DFT results

crystal  symmetry  theory  mean atomic volume [Å3/atom]
Mg2RhAl2In  C2/m  LDA  17.5